First-principles data

Si, V_Si-V_Si pair, charge -1, spin 1/2, about Cs symmetry, nucleus: Si with 3 Si at 2.34 to 2.35 Å, 5.89 Å from the atom with the most spin
functional: PBEsol on HSE06 geometries
remark: the ground state is unsure; may not be the lowest state of this charge; another electronic state than HSE06's; may be spin-contaminated; not the lowest state that a search found
integrated spin magnetization in the atom's Voronoi volume: -0.010 electrons